Calculated properties

thermal ALD of Ir on Ir(111) from Ir(CH2CHCHCH2)Cp, then O2, then NH3, doses: 10 Pa for 2 s then 100 Pa for 10 s then 100 Pa for 10 s, with 5 s purges by a mean-field microkinetic model on optB88-vdW//rev-vdW-DF2 (worse than guessing on published processes) (remark: this model missed its lab check; the model has no sink for the precursor's carbon, so any that stays limits growth; no sign that the precursor is stable; near this end, the outcome rests on a by-product's vapour pressure, which is very unsure; near this end, etching may be this functional's error) → highest temperature of the ALD window (scanned from 50 to 400 °C) 375 °C
amorphous Si3N4 film surface with NH2 and NH site densities of 4.3 and 4.3 nm⁻², respectively, reaction N-H* + butanal → N-(butanal·H)*, 1.16 nm² cell, gas at 10 Pa by transition-state theory on ωB97M-V//r2SCAN+rVV10 (remark: r2SCAN+rVV10 missed its lab check on sticking probabilities; its edge-sharing tetrahedra may be unusually reactive; one patch of a glass that a learned potential made; the slab has a lower form; with estimated vibrations) → log10 of the rate constant of the reaction from the adsorbed state in s⁻¹ (250 °C) 2.2
the gas-phase oxidative addition RhCl(CO)2 + SiH4 → RhH(SiH3)Cl(CO)2 by PBE0-D3(BJ)//ωB97X-D3(BJ) (remark: the same calculation in ωB97M-V missed its lab check on transition metals' reaction enthalpies) → reaction enthalpy at 298 K -79.0 kJ/mol
polar o-HfO2 with 9.38% of the cations replaced by Ti, stress-free, one quasi-random Hf29Ti3O64 cell, uniform polarization reversal with the polar and spacer layers swapping roles by r2SCAN+rVV10 → volume per cation site (at the transition state) 34.64 Å³, computed band gap (at the transition state) 3.84 eV
initially unpassivated, dimerized silicon (100) in the buckled p(2×2) structure, after adsorbing 13.5 hydrogen atoms per nm², reaction 1/2 H2(g) → H(surface), 1.18 nm² cell by RPBE//r2SCAN+rVV10 (remark: r2SCAN+rVV10 missed its lab check on metals; a rebuilt layer, which a real surface needn't reach) → mean reaction energy (from zero up to this coverage) -0.40 eV, mean reaction energy (from 10.2 per nm² up to this coverage) 0.12 eV
Cu2O(100) with bridging OH at an areal density of 5.6/nm², standing in for copper's native oxide, reaction Mo(cht)(CO)3 → Mo(cht)(CO)2* + CO (Mo(cht)(CO)3 = tricarbonyl(cycloheptatriene)molybdenum), 1.43 nm² cell by r2SCAN+rVV10 → length of the new Mo-O bond in the product 2.26 Å
amorphous gallium-zinc oxide (2:1 Ga:Zn), Ga atom (neighbours O at 1.85, 1.90, 1.94, 1.97 and 2.08 Å; nearest metal Ga at 2.91 Å; 5.39 Å from the defect) at an O vacancy (charge +1; the missing O was bonded to 2 Ga and 2 Zn; nearest metals Ga at 2.2 Å, Ga at 2.3 Å, Zn at 2.4 Å, Zn at 2.6 Å and Ga at 3.5 Å) by LAK on r2SCAN geometries (remark: not checked against measurements; a learned potential made the glass; the isotropic part lacks core polarization; this form is never the stable one in HSE06) → isotropic ⁶⁹Ga hyperfine coupling 42.1 MHz, principal ⁶⁹Ga hyperfine value (smallest in size) 40.5 MHz, principal ⁶⁹Ga hyperfine value (middle in size) 40.8 MHz, principal ⁶⁹Ga hyperfine value (largest in size) 44.9 MHz
TS for inward diffusion of F at Mo(110), the most weakly bound atom of an adsorbed layer of 5.3 F atoms/nm² (3 per cell), with the others left on the surface, between its most stable site on the surface and that 2.15 to 4.3 Å deep by rev-vdW-DF2 (remark: the saddle leads to a state with another adatom moved) → vibrational frequency of F in the fixed host (lower of two modes across the path) 506 cm⁻¹, vibrational frequency of F in the fixed host (higher of two modes across the path) 625 cm⁻¹
amorphous phase of InGaZnO4 (270 K/ps quench), O atom (bonded to 4 Zn; 3.42 Å from the defect) at an O vacancy (charge 0; the missing O was bonded to 1 In, 1 Ga and 2 Zn; nearest metals Ga at 1.5 Å, Zn at 1.8 Å, In at 2.3 Å, Zn at 2.6 Å and Ga at 3.4 Å) by DFT-r2SCAN (remark: such values missed their lab check; a learned potential made the glass; the structure isn't a minimum in HSE06; includes a lasting rearrangement of the glass) → quadrupole coupling C_Q of ¹⁷O -1.93 MHz, field-gradient asymmetry η 0.60
CH2CHCH2_ads → CH2CHCH_ads + H_ads on silicon-terminated CoSi2(111) by r2SCAN+rVV10//rev-vdW-DF2 (remark: not checked against measurements) → reaction energy (each species adsorbed separately) -0.12 eV
N_O in amorphous In-Ga-Zn-O (In:Ga:Zn = 2:1:3), at an O site originally bonded to Zn at 1.98 Å, Zn at 2.08 Å, In at 2.17 Å, In at 2.22 Å by DFT-r2SCAN (remark: a learned potential made the glass; not checked against measurements, and a related check on crystals missed; the RPA puts such levels lower in energy; one site in one model) → transition level below conduction band (+1/-1) 0.60 eV
gaseous InH2(iPr), name: dihydrido(isopropyl)indium by ωB97X-D3(BJ) → In-H distance (center to ligand) 1.732 Å, In-C distance (center to ligand) 2.159 Å, smallest C-In-H angle 120 degrees, largest C-In-H angle 121 degrees, H-In-H angle 119 degrees
gas-phase dissociation GaMe2(GeH3)⁻ → GaMe2⁻ + GeH3 by ωB97M-V//ωB97X-D3(BJ) (remark: not checked against measurements) → dissociation energy at 0 K 2.29 eV
amorphous In-Ga-Zn oxide (In:Ga:Zn = 1:3:2), Zn atom (with a share of the trapped electrons; neighbours O at 1.92, 2.04 and 2.10 Å; nearest metal In at 2.52 Å; 4.68 Å from the defect) at an O vacancy holding one H (charge -1; as H on metal; the missing O was bonded to 1 In, 1 Ga and 2 Zn; nearest metals Ga at 1.5 Å, Zn at 1.9 Å, Zn at 2.6 Å, In at 2.7 Å and Ga at 3.6 Å) by LAK on r2SCAN geometries (remark: such values missed their lab check; a learned potential made the glass; it may ionize in a larger cell; metals trap two of the electrons, and in HSE06 such forms are almost never as stable as charge +1) → quadrupole coupling C_Q of ⁶⁷Zn -22.0 MHz, field-gradient asymmetry η 0.80
gaseous ReO2(OH), name: hydroxodioxorhenium by ωB97X-D3(BJ) → zero-point energy 0.528 eV, lowest harmonic wavenumber 140 cm-1, highest harmonic wavenumber 3908 cm-1
reaction Ti(CH3CH(CH3)O)* + H* → Ti* + CH3CH(CH3)OH* on Si-terminated C49-TiSi2(021) (axes a < c < b) by optB88-vdW//rev-vdW-DF2 (remark: the same calculation in rev-vdW-DF2 missed its lab check; only an estimate, as no saddle converged) → activation barrier from the separately adsorbed reactants 2.24 eV